According to r2SCAN, high-temperature tetragonal niobium oxyphosphate has a heat of formation of -2.76 eV/atom.